Calculated properties

At the r²SCAN level, PtPdSrGe2 in I-4m2, no. 119 shows an average Bader volume per Sr atom of 18.1 Å3, an average Bader volume per Pd atom of 20.2 Å3, an average Bader volume per Pt atom of 23.8 Å3 and an average Bader volume per Ge atom of 18.9 Å3.
At the r²SCAN level, Sr2Pd5Sn3 in Ibam shows an average Bader volume per Sr atom of 19.2 Å3, an average Bader volume per Pd atom of 23.5 Å3 and an average Bader volume per Sn atom of 22.6 Å3.
According to r²SCAN, RaAu2(SO4)4 in C2/m has an average Bader volume per Ra atom of 29.0 Å3, an average Bader volume per Au atom of 20.6 Å3, an average Bader volume per S atom of 3.7 Å3 and an average Bader volume per O atom of 16.4 Å3.
According to r²SCAN, InYSi in Cmcm, no. 63 has an average Bader volume per Y atom of 16.8 Å3, an average Bader volume per In atom of 28.2 Å3 and an average Bader volume per Si atom of 23.3 Å3.
At the r²SCAN level, Pt4YCa2Ge3 in P-4m2, no. 115 shows an average Bader volume per Ca atom of 13.9 Å3, an average Bader volume per Y atom of 14.9 Å3, an average Bader volume per Pt atom of 26.1 Å3 and an average Bader volume per Ge atom of 18.1 Å3.
At the r²SCAN level, Re2P in Pnma, no. 62 shows an average Bader volume per Re atom of 14.4 Å3 and an average Bader volume per P atom of 12.2 Å3.
According to r2SCAN+rVV10, ordered Sr0.5Ca0.5P in P-62m, no. 189 has an average Bader volume per Sr atom of 19.9 Å3, an average Bader volume per Ca atom of 14.8 Å3 and an average Bader volume per P atom of 34.6 Å3.
At the r2SCAN+rVV10 level, In2SiSeS2 in P-1, no. 2 shows an average Bader volume per In atom of 28.3 Å3, an average Bader volume per Si atom of 6.4 Å3, an average Bader volume per Se atom of 34.2 Å3 and an average Bader volume per S atom of 28.9 Å3.
According to r²SCAN, CaPdSn in P-62m has an average Bader volume per Ca atom of 13.8 Å3, an average Bader volume per Pd atom of 26.3 Å3 and an average Bader volume per Sn atom of 26.9 Å3.
According to r2SCAN+U, NiSb2O6 (nickel(II) antimonate) in P321, no. 150 has an average Bader volume per Ni atom of 8.2 Å3, an average Bader volume per Sb atom of 9.0 Å3 and an average Bader volume per O atom of 11.8 Å3.
At the r²SCAN level, Zn2Ag in Cm, no. 8 shows an average Bader volume per Ag atom of 17.3 Å3 and an average Bader volume per Zn atom of 14.1 Å3.
According to r²SCAN, Re6P13 in R-3 has an average Bader volume per Re atom of 14.7 Å3 and an average Bader volume per P atom of 16.1 Å3.
According to r²SCAN, Ag2PtBa in R3m, no. 160 has an average Bader volume per Ba atom of 28.9 Å3, an average Bader volume per Pt atom of 27.9 Å3 and an average Bader volume per Ag atom of 23.4 Å3.
According to r²SCAN, AlCu in C2/m, no. 12 has an average Bader volume per Cu atom of 16.6 Å3 and an average Bader volume per Al atom of 9.6 Å3.
According to r2SCAN+rVV10, HoPr2K3Te6 in C2/m, no. 12 has an average Bader volume per K atom of 22.3 Å3, an average Bader volume per Pr atom of 22.2 Å3, an average Bader volume per Ho atom of 17.7 Å3 and an average Bader volume per Te atom of 51.4 Å3.
At the r²SCAN level, AlIrZr2 in P2_1/m, no. 11 shows an average Bader volume per Zr atom of 15.2 Å3, an average Bader volume per Ir atom of 29.8 Å3 and an average Bader volume per Al atom of 16.4 Å3.